Compound & System & Functional & Remark & Result \\
\hline
aqueous-phase H$_2$O$_2$ oxidation of the Ge-H bond in GeF$_3$-H & 3 further explicit waters, etchant at 1 mol/L, multistep oxidation & r2SCAN-D4/SMD//B3LYP-D4 & this method missed its lab check; in ωB97M-V/SMD it lies below a neighboring minimum, so is no barrier from that side & free energy of the hydrogen-transfer transition state TS2 with respect to the isolated reactants at 25 °C 14.6 kJ mol⁻¹ \\
amorphous Ta$_2$O$_5$ with 4.7 OH groups per square nanometer and surface-bound MoCl$_4$ and Cl from MoCl$_5$ dissociation (one surface oxygen atom abstracted by the molybdenum atom in the relaxed product) & reaction MoOCl4* + H2 → MoHOCl3* + HCl, 1.27 nm² cell, gas at 10 Pa & transition-state theory on HSE06-D3(BJ)//r2SCAN+rVV10 & not checked against measurements; one patch of a glass that a learned potential made; the precursor's own reaction is doubtful; the reference surface relaxed to a lower form; the slab has a lower form & base-10 logarithm of the per-site net rate in s⁻¹ at 150 °C, assuming no competing reactions -10.9; base-10 logarithm of the per-site net rate in s⁻¹ at 250 °C, assuming no competing reactions -8.4; base-10 logarithm of the per-site net rate in s⁻¹ at 350 °C, assuming no competing reactions -6.7; base-10 logarithm of the per-site net rate in s⁻¹ at 450 °C, assuming no competing reactions -5.4 \\
amorphous In-Ga-Zn oxide (In:Ga:Zn = 5:1:3) & O atom (bonded to 3 In at 2.07 to 2.16 Å), defect-free, quenched sample 2 & LAK on r2SCAN geometries & such values missed their lab check; a learned potential made the glass & ¹⁷O quadrupole coupling C_Q (eQV_zz/h) 3.70 MHz \\
lone lithium adatom on suspended monolayer 1H-WS$_2$ with one oxygen dopant replacing an S atom of the upper face & - & RPBE on r2SCAN+rVV10 geometries & not checked against measurements & ΔE‡ for downward passage through the sheet, relative to the landing site on the upper face 5.36 eV; permeation barrier through the sheet from the lower side, relative to the adsorption site where the atom lands 5.03 eV \\